DFT results

Formula; Symmetry; System; Method; ε_⊥ (normal to the (110) plane) [%]
alpha-plumbous oxide; P4/nmm, No. 129; biaxial ε_∥ = -1.5%, (110) plane; r²SCAN+rVV10; 0.330